clean AlN(10$\bar{1}$0) slab, surface Al atom (bonded to 4 N; 0.1 Å above the adsorbate-free surface's top heavy atom) beside reacted F2 (split into 2 × F (on Al)), coverage 1.08 per nm²; PBEsol ΔSCF on r²SCAN+rVV10 geometries (remark: its lab check passed, but had no case like this; its calibration, in a metal, may not carry over; other products may be lower); Al 2p3/2 core-level binding energy (CLBE, from the surface's pre-adsorption vacuum level, aligned to one measured peak) 78.26 eV
monoclinic HfO$_2$ ($\bar{1}$11) surface after fluorination (18.3 × 10¹⁴ F atoms/cm²), Al atom (in CH3Al; bonded to C, and to 3 F of the surface) of reacted AlHMe2 (split into CH3Al (on F) and CH4 (with no bond to the surface)), coverage 0.76 per nm²; HSE06 ΔSCF on r²SCAN+rVV10 geometries (remark: its lab check passed, but had no case like this; the surface is metastable, as it has a lower form; its calibration, in a metal, may not carry over; other products may be lower); Al 2p3/2 core-level binding energy (CLBE, from the surface's pre-adsorption vacuum level, aligned to one measured peak) 82.53 eV
F–Si(111) (one Si–F bond per top-layer atom), Al atom (in C2H6AlCl; bonded to 2 C and Cl, and to F of the surface) of reacted AlMe2Cl (turned into C2H6AlClF (with F from the slab, on Si)), coverage 0.87 per nm²; PBEsol ΔSCF on r²SCAN+rVV10 geometries (remark: its lab check passed, but had no case like this; an idealized termination; its calibration, in a metal, may not carry over; other products may be lower); Al 2p3/2 core-level binding energy (CLBE, from the surface's pre-adsorption vacuum level, aligned to one measured peak) 79.46 eV
adsorbate-free Al(111), surface Al atom (bonded to 9 Al, and to F of the adsorbate; 0.2 Å above the adsorbate-free surface's top heavy atom; one of 2 alike) beside the adsorbed product of the step WF5* → WF4* + F* (earlier: WF6 dissociates at its bond to F), coverage 0.91 per nm²; r²SCAN ΔSCF on r²SCAN+rVV10 geometries (remark: its lab check passed, but had no case like this; not fully relaxed in its magnetic state; may be in another magnetic state; the product may have lower forms); binding energy of the Al 2p3/2 photoemission line (zero at the Fermi level, calibrated using one measured line) 73.24 eV; Al 2p3/2 core-level shift with respect to the substrate line 0.59 eV; Al 2p3/2 BE shift from the substrate line (initial-state part only) 0.54 eV; final-state (screening) contribution to the Al 2p3/2 binding energy shift from the substrate line 0.05 eV
clean amorphous Al$_2$O$_3$ surface, surface Al atom (bonded to 5 O; 2.4 Å below the adsorbate-free surface's top heavy atom) beside intact adsorbed acetic acid, coverage 0.90 per nm²; r²SCAN ΔSCF on r²SCAN+rVV10 geometries (remark: one small patch, and a learned potential made the glass; its calibration, in a metal, may not carry over; at best metastable, as a reacted form is lower); Al 2p3/2 core-level binding energy (CLBE, from the surface's pre-adsorption vacuum level, aligned to one measured peak) 80.19 eV
α-cristobalite SiO$_2$ (101) with silanol number α$_{OH}$ = 4.9 nm⁻² (single silanols), Al atom (in C2H4Al; bonded to 2 C, and to 2 O of the surface) of the adsorbed product of the step O-AlEt2* → O-Al(CH2CH2)* + C2H6 (earlier: AlEt3 monomer binds at O-H and loses Et as C2H6), coverage 0.61 per nm²; HSE06 ΔSCF on r²SCAN+rVV10 geometries (remark: its lab check passed, but had no case like this; its calibration, in a metal, may not carry over; the product may have lower forms); Al 2p3/2 core-level binding energy (CLBE, from the surface's pre-adsorption vacuum level, aligned to one measured peak) 79.23 eV
amorphous InGaZnO$_4$ with 6.9 OH groups/nm², Al atom (in C2H6AlO; bonded to O and C, and to 2 O of the surface) of the adsorbed product of the step O-AlEt2* + H2O → O-AlEt(OH)* + C2H6 (earlier: AlEt3 monomer binds at O-H and loses Et as C2H6), coverage 0.86 per nm²; HSE06 ΔSCF on r²SCAN+rVV10 geometries (remark: its lab check passed, but had no case like this; one small patch, and a learned potential made the glass; the surface is metastable, as it has a lower form; its calibration, in a metal, may not carry over; the product may have lower forms); Al 2p3/2 core-level binding energy (CLBE, from the surface's pre-adsorption vacuum level, aligned to one measured peak) 77.78 eV
amorphous Ta2O5 with 4.7 OH per nm², Al atom (in C2H5Al; bonded to C, and to 3 O of the surface) of the adsorbed product of the step O-H* + O-AlEt2* → (O)2AlEt* + C2H6 (earlier: AlEt3 monomer binds at O-H and loses Et as C2H6), coverage 0.79 per nm²; PBEsol ΔSCF on r²SCAN+rVV10 geometries (remark: its lab check passed, but had no case like this; one small patch, and a learned potential made the glass; the surface is metastable, as it has a lower form; its calibration, in a metal, may not carry over; the product may have lower forms); Al 2p3/2 core-level binding energy (CLBE, from the surface's pre-adsorption vacuum level, aligned to one measured peak) 78.23 eV
clean NiAl(110) slab, surface Al atom (bonded to 6 Ni and 4 Al, and to O of the adsorbate; 0.1 Å above the adsorbate-free surface's top heavy atom) beside intact adsorbed phenol, coverage 1.08 per nm²; PBEsol ΔSCF on r²SCAN+rVV10 geometries (remark: its lab check passed, but had no case like this; its calibration, in a metal, may not carry over); binding energy of the Al 2p3/2 photoemission line (zero at the Fermi level, calibrated using one measured line) 72.77 eV
distorted cubic TaN(100) without adsorbates, Al atom (bonded to 3 C, and to N of the surface) of intact adsorbed AlEt3, coverage 0.65 per nm²; PBEsol ΔSCF on r²SCAN+rVV10 geometries (remark: its lab check passed, but had no case like this; the thin slab distorts; the surface is metastable, as it has a lower form; the slab is probably too thin, so it may be 0.4 eV off; its calibration, in a metal, may not carry over); binding energy of the Al 2p3/2 photoemission line (zero at the Fermi level, calibrated using one measured line) 73.30 eV
clean GaN(10$\bar{1}$0) slab, Al atom (in C4H10AlO; bonded to O and C, and to 2 N and Ga of the surface) of reacted AlMe2(OiPr) (split into C4H10AlO (on Ga and N) and CH3 (on Ga)), coverage 1.01 per nm²; PBEsol ΔSCF on r²SCAN+rVV10 geometries (remark: its lab check passed, but had no case like this; its calibration, in a metal, may not carry over; other products may be lower); Al 2p3/2 core-level binding energy (CLBE, from the surface's pre-adsorption vacuum level, aligned to one measured peak) 78.81 eV
bare Si0.5Ge0.5(100), with buckled dimers (p(2×2)), Al atom (bonded to 3 Cl, and to Ge of the surface) of intact adsorbed AlCl3, coverage 0.82 per nm²; r²SCAN ΔSCF on r²SCAN+rVV10 geometries (remark: its lab check passed, but had no case like this; one random arrangement of the alloy; its calibration, in a metal, may not carry over); Al 2p3/2 core-level binding energy (CLBE, from the surface's pre-adsorption vacuum level, aligned to one measured peak) 79.42 eV